Simulation summary

Ba(O2)3 (C2/c); r²SCAN; energy above hull: 76 meV/atom; cohesive energy: 3.56 eV/atom; density: 3.40 g/cm³